| formula | space group | theory | result | measured |
|---|---|---|---|---|
| La8RuRh2 | C2/m, no. 12 | r²SCAN | N_5d(E_F) of La in states/(eV·La atom) 1.01; N_4f(E_F) of La in states/(eV·La atom) 0.094; N_4d(E_F) of Ru in states/(eV·Ru atom) 0.24; N_4d(E_F) of Rh in states/(eV·Rh atom) 0.15 | - |
| C11b FeAl2 | - | r²SCAN | magnetic moment 0.00 μ_B/atom | - |
| ZrPd2 | I4/mmm | r²SCAN | ⟨q_Bader⟩(Zr) 1.74 e; ⟨q_Bader⟩(Pd) -0.87 e | - |
| Lu15YO24 | C2, no. 5 | r²SCAN | ⟨q_Bader⟩(Lu) 2.18 e; ⟨q_Bader⟩(Y) 2.20 e; ⟨q_Bader⟩(O) -1.46 e | - |
| KBa4F10 | I4/m, no. 87 | r²SCAN | J_s 0.039 T; spin polarization at the Fermi level -99 % | - |
| LiHgSeI | Pmma, no. 51 | r2SCAN+rVV10 | Hg–Se nearest-neighbor distance 2.49 Å; Li–Se nearest-neighbor distance 2.59 Å; Li–I nearest-neighbor distance 2.72 Å | - |
| Ir(SO4)2 | C2/m, no. 12 | r2SCAN+rVV10 | ⟨q_Bader⟩(Ir) 1.85 e; ⟨q_Bader⟩(S) 3.95 e; ⟨q_Bader⟩(O) -1.22 e | - |
| PdAu4Zn | C2/m, no. 12 | r²SCAN | elastic constant C44 28.8 GPa; elastic constant C55 23.4 GPa; elastic constant C66 31.3 GPa; elastic constant C15 13.5 GPa; elastic constant C25 -10.9 GPa; elastic constant C35 1.7 GPa | - |
| SrMg4Si2 | P42/mnm | r²SCAN | imaginary dielectric function ε_2 (interband only) at 3 eV 16; imaginary dielectric function ε_2 (interband only) at 5 eV 4.6 | - |
| MgRh6Zn5 | Immm, no. 71 | r²SCAN | L* (CIELAB colour) 74; CIELAB red-green coordinate a* 0.00; b* value -5; CIELAB chroma C* 5 | - |
| PdAuGa | P-62m, no. 189 | r²SCAN | optical dielectric constant (real part, 633 nm) -3.9; imaginary part of the relative permittivity at 633 nm 27 | - |
| Ni3PtO6 | R3, no. 146 | r2SCAN+U | B/G 2.37; speed of longitudinal sound waves 6.23 km s⁻¹; shear-wave speed c_s 3.24 km s⁻¹; average speed of sound 3.62 km s⁻¹; characteristic Debye temperature Θ 502 K; theoretical minimum κ_L 1.5 W m⁻¹ K⁻¹ | - |
| Y4Mg5In | C2/m, no. 12 | r²SCAN | E_f -0.21 eV/atom | - |
| C14H4Br10 | P-1, no. 2 | HSE06 | calculated band gap 3.47 eV | - |
| SnO (tin monoxide) | Pca21, no. 29 | r2SCAN+rVV10 | elastic constant C44 15.1 GPa; elastic constant C55 32.2 GPa; elastic constant C66 9.7 GPa | - |
| Ni2Rh2IrPt2 | C2/m, no. 12 | r²SCAN | site-projected magnetic moment of Ni 1.00 Bohr magnetons; site-projected magnetic moment of Rh 0.62 Bohr magnetons; site-projected magnetic moment of Ir 0.64 Bohr magnetons; site-projected magnetic moment of Pt 0.22 Bohr magnetons | - |
| α-zirconium | P63/mmc, no. 194 | r²SCAN | bulk modulus B 95 GPa | bulk modulus = 89.8 GPa |
| (HBr)2(Se2Br2) | P1, no. 1 | HSE06 | calculated direct gap E_g^dir 2.21 eV; calculated band gap in the presence of spin-orbit coupling 2.10 eV | - |
| BaNb10SiO19 | P63, no. 173 | r²SCAN | bulk modulus B 181 GPa | - |
| Tl2Zn(SO4)2·6H2O | P21/c | HSE06 | calculated direct gap E_g^dir 6.07 eV; calculated band gap in the presence of spin-orbit coupling 5.79 eV; calculated SOC-corrected minimum direct gap 5.79 eV | - |
| La2HfSe5 | Pnma, no. 62 | r2SCAN+SOC | spin splitting of the valence band 0.00 meV; coefficient α of the SOC-induced valence-band spin splitting 0.00 eV Å; spin splitting Δ_CB 0.00 meV; coefficient α of the linear-in-k spin splitting in the conduction band 0.00 eV Å | - |
| Y2Au6Ga | P-3m1, no. 164 | r²SCAN | optical dielectric constant (real part, 633 nm) -16; imaginary part of the relative permittivity at 633 nm 19 | - |
| Zr2RhGa | P21/m | r²SCAN | ρλ product along the least favorable axis 23.6 ×10⁻¹⁶ Ω m² | - |
| BaCaAu2Zn2 | P-3m1, no. 164 | r²SCAN | reflectivity for light of wavelength 450 nm 62 %; reflectivity for light of wavelength 550 nm 57 %; reflectivity for light of wavelength 633 nm 58 %; reflectivity for light of wavelength 650 nm 57 % | - |